First-principles data

Formula; Space group; System; Method; Remark; Result
RbMnOF3; Pbam; -; PBE+U; -; magnetic moment 0.5 μB/atom
ordered Zr0.75Hf0.25O2; R-3m; -; DFT (PBEsol); -; V/N 11 Å^3/atom
GeSi2N4; P21/m; (001) biaxial strain, ε = -2.4%; DFT (PBEsol); -; V/N 11 Å^3/atom
ordered SrHf0.5Ti0.5O3; P4/mmm; uniaxially strained by -1.5% along [100]; DFT (PBEsol); -; "strain energy 2.503 meV/atom; uniaxial stress (+ tensile, − compressive) -4.019 GPa"
In2GaYN4; Pm; -; rSCAN; -; mh* (harmonic average over directions) 1.929 m0
SnAs2Se2Te2; R3m; -; DFT (LDA); without LO-TO splitting; highest optical phonon frequency at Γ 203 cm⁻¹
Zn3SiO5; P4/nmm; +1% (001) biaxial strain, out-of-plane dimension fixed; PBE0@PBE; -; calculated electronic band gap 4.1 eV
Cs2TlInBr6; Fm-3m; pressure: 1.5 GPa; DFT (PBEsol); -; "lattice parameter a 11.23 Å; crystallographic density Dx 4.991 g/cm³; ⟨dNN⟩ 2.944 Å; average distance from the Tl site to its 6 nearest neighbors 2.969 Å"
ordered Sn0.375Si0.625; R3m; +2.4% (0001) biaxial strain, out-of-plane dimension fixed; GFN1-xTB (tight binding); -; "strain energy 11.90 meV/atom; half-trace of the in-plane stress tensor (compression negative) 2.960 GPa"
SnGe; I-4m2; -1% uniaxial strain along [110]; DFT (LDA); -; "D(EF) 0.433 states/eV per atom; mean magnitude of the group velocity on the Fermi surface 12.52 10⁵ m/s; uniaxial stress (+ tensile, − compressive) -1.096 GPa"
ordered Zr0.5Ti0.5N; P4/mmm; -; DFT (PBEsol); -; V/N 11 Å^3/atom
PdPt3O3Te; Pm; -; MACE-MPA-0 (machine-learned potential); doubtful: it relaxed to a cell whose proportions differ from the given one's by over 8%; bulk modulus B0 71 GPa